[HSE06] diamond cubic elemental silicon, Ni at a substitutional site, charge +1, spin 1/2, about C3v symmetry, nucleus: Si with 4 Si at 2.36 Å, 7.64 Å from the atom with the most spin, mean of 3 alike (remark: sensitive to the k-mesh): net spin within the atom's Voronoi cell = 0.009 electrons, p-projected spin magnetization within the atom's PAW sphere = 0.004 electrons